Formula & Space group & Case & Functional & Remark & Result \\
\hline
F atom elimination from MgF₂ upon gas-phase electron capture to leave the MgF⁻ anion & - & - & PBE0-D3(BJ)//ωB97X-D3(BJ) & not checked against measurements & Eth (thermochemical, 0 K) 4.41 eV \\
Hf₀.₅Zr₀.₅O₂ in the tetragonal P42/nmc structure with Y replacing 12.5% of the cations, charge-balanced by vacancies on 3.12% of the O sites & - & fully relaxed, single Hf₁₄Zr₁₄Y₄O₆₂ SQS & r2SCAN+rVV10 & not checked against measurements & polycrystalline bulk modulus in the Hill approximation 192 GPa; GH 70 GPa \\
aqueous reaction of HF₂⁻ with [B(OH)F₂-OSiH₃]⁻ (a cluster representing borosilicate glass) that breaks the B–O bond & - & microsolvated by 3 additional H2O, c(etchant) = 1 mol/L, dissociative path & PBE0-D3(BJ)/SMD//B3LYP-D4 & this method missed its lab check; continuum solvation is poor at so high a charge; rough, as its top isn't a saddle & ΔG‡(25 °C, largest rise from reactants or any earlier minimum) 87.4 kJ mol⁻¹; common logarithm of the transition-state theory (TST) rate per bond per second in 1 molar etchant at 25 °C -2.5 \\
aqueous-phase [B(C₂O₄)(OH)(H₂O)] & - & tetrahedral, singlet, ligand bound by 2 carboxyl O; ligand, in any protonation state: oxalate & ωB97M-V/SMD//B3LYP-D4 with 12 explicit outer waters & a species often fell apart among outer waters & sum of IAO charges on the outer-shell water molecules 0.27 e \\
F atom loss from gaseous ZnF(OH) to form Zn(OH) & - & - & ωB97M-V//ωB97X-D3(BJ) & not checked against measurements & dissociation energy at 0 K 5.25 eV \\
a-In₂O₃ & - & In atom (bonded to 5 O at 2.06 to 2.18 Å), defect-free, melt-quenched sample 1 & r2SCAN with semicore states & such values missed their lab check, which had only other elements; a learned potential made the glass & QCC C_Q for In-115 212 MHz \\
Zn diffusion along the Σ9 (221)[1-10] symmetric tilt grain boundary in fcc Cu & - & - & RPBE & the same calculation in r2SCAN missed its lab check & energy of substitutional Zn above the most favourable Zn configuration there 0.00 eV; energy of the Zn_Cu–V_Cu pair relative to the most stable Zn state there 0.39 eV; energy difference between the Zn interstitial or interstitialcy and the most stable state of Zn there 0.83 eV \\
ZrC & Fm-3m & H migration by the interstitial mechanism, no tunneling, under 1 bar of H2, as if the solution stayed dilute and no compound formed & r2SCAN+rVV10 + harmonic transition-state theory on rescaled r2SCAN geometries and vibrations & not checked against measurements & log10 P (permeability in atoms/m/s, T = 100 °C) 1.8; log10 P (permeability in atoms/m/s, T = 400 °C) 9.4; log10 P (permeability in atoms/m/s, T = 800 °C) 12.9 \\
monoclinic HfO2 & P21/c & Mo on Hf's site, net spin 2 μB at charge -2 and 1 μB at charge -3 & HISS & one charge is never the lowest (negative U); one charge would lose its carrier to a band; the host also self-traps holes; such values missed their lab check & vertical transition energy for radiative hole capture, initial charge state -3 5.07 eV \\
aqueous-phase [Cu(NH₂OH)(OH)] & - & linear, singlet, ligand bound by 1 amine N, protonated at O on N; ligand, in any protonation state: hydroxylamine & B3LYP-D4/C-PCM with no outer waters & - & highest normal-mode frequency (harmonic) 3797 1/cm \\
Mg/Ti co-substituted wurtzite AlN with cation-site fractions of 25% Mg and 25% Ti & - & unstressed, one Al₂₄Mg₁₂Ti₁₂N₄₈ SQS, +P to −P along the lowest unconstrained path located, 48 f.u. switched & HSE06 on r2SCAN+rVV10 geometries & not checked against measurements; its saddle is one of uniform reversal & switching barrier Eb 42.0 meV per formula unit \\
amorphous SiO₂ surface with an OH density of 4.1 nm⁻² & - & MoO2Cl2 adsorbed on a full inhibitor layer of aniline (bound by aniline + OH* → C6H6N* + H2O; 3.4 per nm²), lateral cell area: 1.45 nm² & r2SCAN+rVV10 & not checked against measurements; one patch of a glass that a learned potential made; the slab has a lower form & energy of molecular adsorption, with negative values meaning bound -0.59 eV \\
amorphous Si3N4 with 4.3 NH2 and 4.3 NH per nm² & - & reaction N-[C3H7Cl2Si]* + Hf(NMe2)4 → N-Hf(NMe2)3* + [C3H7Cl2Si]NMe2 (Hf(NMe2)4 = tetrakis(dimethylamido)hafnium) at a full inhibitor layer of trichloro(propyl)silane (bound by Si(nPr)Cl3 + H* → SiC3H7Cl2* + HCl; 2.6 per nm²), 1.16 nm² cell, gas at 10 Pa & transition-state theory on HSE06-D3(BJ)//r2SCAN+rVV10 & not checked against measurements; from a constrained structure, not a true saddle; its edge-sharing tetrahedra may be unusually reactive; one patch of a glass that a learned potential made; the final products' energy is unknown; the slab has a lower form; with estimated vibrations & log10 of the net rate per site in s⁻¹ at 150 °C, ignoring competing reactions -68.4; log10 of the net rate per site in s⁻¹ at 250 °C, ignoring competing reactions -56.6; log10 of the net rate per site in s⁻¹ at 350 °C, ignoring competing reactions -48.6 \\
gaseous BF(OH)2 & - & name: fluorodihydroxyborane & CCSD(T)//ωB97X-D3(BJ) & not checked against measurements & vertical IE 12.93 eV; adiabatic IP 12.41 eV \\
Si(100)-(2×1) with H-Si-Si-H surface dimers (one H per dimer atom) & - & reaction Si-H* + MoO2Cl2 → Si-MoO2Cl* + HCl at a full inhibitor layer of butylphosphonic acid (bound by BuPO3H2 + H* → PC4H10O3* + H2; 5.1 per nm²), lateral cell area 1.18 nm², under 10 Pa of gas & transition-state theory on optB88-vdW//r2SCAN+rVV10 & not checked against measurements; from a constrained structure, not a true saddle; other bonds change too; the final products' energy is unknown; with estimated vibrations & log10 of the net rate per site in s⁻¹ at 250 °C, ignoring competing reactions -41.0; log10 of the net rate per site in s⁻¹ at 400 °C, ignoring competing reactions -31.8; log10 of the net rate per site in s⁻¹ at 550 °C, ignoring competing reactions -25.9 \\
bare CoSi2(111), ending in a Si-Co-Si trilayer & - & N atom (bonded to 2 C and Zr) of intact adsorbed Zr(NMe2)4, coverage 0.91 per nm² & r2SCAN ΔSCF on r2SCAN+rVV10 geometries & not checked against measurements; the hole is probably overscreened in this small cell & N 1s binding energy shift relative to N bonded to 2 C and Zr in gas-phase Zr(NMe2)4, with the work function of the adsorbate-free surface added 0.50 eV; final-state (screening) part of the N 1s shift (relative to N bonded to 2 C and Zr in gaseous Zr(NMe2)4, after adding the adsorbate-free surface's work function) -1.66 eV \\
tantalum nitride & P-6m2, hexagonal & isolated 1.78 nm thick (10-10) slab, 14 atomic layers thick, inequivalent surfaces, Ta termination on top & RPBE on rescaled r2SCAN geometries & this method missed its lab check on elements' work functions & average work function of the top and bottom surfaces 5.21 eV \\
monoclinic gallium oxide & - & Mo_Ga center, Wyckoff letter i, multiplicity 4, bonded to 4 O, mean bond length 1.85 Å & DD-RSH-CAM & - & distance between Mo and its nearest neighbor O in the +3 charge state 1.72 angstrom; magnitude of the Mo displacement from its lattice site for defect charge +3 0.03 angstrom; distance between Mo and its nearest neighbor O in the +2 charge state 1.78 angstrom; magnitude of the Mo displacement from its lattice site for defect charge +2 0.13 angstrom; distance between Mo and its nearest neighbor O in the +1 charge state 1.85 angstrom; magnitude of the Mo displacement from its lattice site for defect charge +1 0.15 angstrom \\
zinc-blende gallium arsenide & F-43m, cubic & P_Ga center, net charge +2 e & r2SCAN + T-matrix & not checked against measurements; the defect's scattering is probably a little low; a weak resonance can come from the cell's size & resonant frequency of phonon–defect scattering 3.5 THz \\
rutile TiO₂ with 6 Ti replaced by Sn in a supercell of 8 formula units & - & one SQS realization, zero-stress geometry, s.g. Cm, axes in the parent rutile setting with a ≤ b & r2SCAN+rVV10 & not checked against measurements & unit cell parameter a 4.709 angstrom; lattice constant b 4.709 angstrom; c lattice parameter 3.144 angstrom; Vf.u. 34.85 Å³ \\
the 180° domain wall on (10-10) in wurtzite ZnS & - & the zigzag inversion boundary IDB* & HSE06 on r2SCAN+rVV10 geometries & not checked against measurements & σDW 137.3 mJ/m²; Peierls barrier of the domain wall per unit area 234.4 mJ/m² \\
the reaction Rh(Me-amd)(CO)2* → Rh(Me-amd)(CO)* + CO* on Si-terminated MnP-type RhSi(011) (axes b < a < c) & - & Me-amd: N,N'-dimethylacetamidinate & rev-vdW-DF2 & the saddle has no imaginary mode on a rigid slab & rhodium-carbon distance in the activated complex (bond being broken) 2.36 angstrom; Bader charge on the adsorbate in the transition state (net) -1.20 e; E_ZPE(TS) − E_ZPE(IS) -0.03 eV \\
gas-phase dissociative ionization e⁻ + 1-C4H8 → allyl + CH3⁺ + 2 e⁻ & - & parent molecule: 1-butene, allyl: allyl radical & ωB97M-V//ωB97X-D3(BJ) & - & Eth (thermochemical, 0 K) 12.91 eV \\
a-InGaZnO (In:Ga:Zn = 2:2:1) & - & O atom (bonded to 3 In and 1 Ga; 3.67 Å from the defect) at interstitial H (charge +1; as a hydroxyl; nearest metals Ga at 2.3 Å, Ga at 2.5 Å, Ga at 2.6 Å, In at 2.7 Å and In at 3.5 Å) & r2SCAN meta-GGA & such values missed their lab check; a learned potential made the glass; includes a lasting rearrangement of the glass & electric quadrupole coupling constant C_Q of the O-17 nucleus -3.33 MHz; η (EFG) 0.88 \\
O-precovered Ru(0001) (0.25 ML, hcp sites, 2×2) & - & surface Ru atom (bonded to 9 Ru, and to C of the adsorbate; 1.1 Å below the adsorbate-free surface's top heavy atom) beside reacted GaEt3 (split into C4H10Ga (on Ru) and C2H5 (on Ru)), areal coverage of 0.99 per square nanometer & r2SCAN on r2SCAN+rVV10 geometries & other products may be lower & Bader effective charge of ruthenium in the ground state 0.13 e; Bader charge on Ru in the core-hole state, including the charge of the hole -0.20 e \\
bare monoclinic ZrO2(-111) & - & C atom (bonded to O and Mo; one of 5 alike) of intact adsorbed Mo(CO)6, coverage 0.75 per nm² & PBEsol ΔSCF on r2SCAN+rVV10 geometries & not checked against measurements & core-level C 1s binding-energy shift (relative to C bonded to O and Mo in gaseous hexacarbonylmolybdenum) -1.48 eV \\
interstitial Sb in amorphous Si₂N₂O & - & q = +3, midgap Fermi level, mean over the most stable site in each supercell & HSE06 on r2SCAN geometries & not checked against measurements; a learned potential made the glass; the guest binds to a flaw of the glass in some cells & solution energy (atomic Sb reference) 3.22 eV \\
4H-silicon carbide & P6₃mc, hexagonal & Cu_Si center, hexagonal Si site, spin moment 2 μB in charge state +1 and 3 μB in charge state 0 & HISS & the spin is unsure & ΔQ (+1/0) 0.67 amu^½ Å; maximum ionic displacement between the +1 and 0 charge states 0.05 angstrom \\
HZO & Pc, monoclinic & Cr_Hf center, ordered alloy, ground-state structure in each charge state & DD-r2SCAN & the supercell may bias an open shell's anisotropy; not checked against measurements & P_min (q = 0), lowest principal value of the elastic dipole tensor Pij (P > 0 for expansion) -8.5 eV; intermediate eigenvalue of the elastic dipole tensor in charge state 0 (positive for lattice expansion) -6.7 eV; highest principal component of the elastic dipole tensor, P_max (charge state 0, positive for expansion of the host) 2.4 eV \\
HfO₂ + 6.25 at.% Ti (cation basis), orthorhombic Pbca, antipolar & - & in-plane cell vectors of the polar phase's (001) plane scaled by -2% biaxial strain, own orientation of lowest energy, one special quasi-random Hf₃₀Ti₂O₆₄ cell & DFT (PBEsol) & not checked against measurements & smallest pseudocubic lattice constant 4.899 angstrom; median of the three pseudocubic lattice parameters 5.114 angstrom; longest cell edge in the pseudocubic setting 5.206 angstrom \\
amorphous Al₂O₃ surface with an OH density of 7.2 nm⁻² & - & reaction O-H* + MoOCl4 → O-MoOCl3* + HCl, lateral cell area: 1.11 nm² & optB88-vdW//r2SCAN+rVV10 & r2SCAN+rVV10 missed its lab check on barriers; includes a surface proton's move; one patch of a glass that a learned potential made; other bonds change too; the slab has a lower form & barrier height measured from the adsorbed state 0.35 eV \\
gaseous SeF3 & - & name: selenium trifluoride & ωB97M-V without VV10//ωB97X-D3(BJ) & - & electric dipole moment 1.63 D \\